Computed values

GaAlN2 (space group R-3m), +1.5% [0001] uniaxial strain | MACE-MPA-0 (machine-learned potential) | volume per atom 9.1 Å3/atom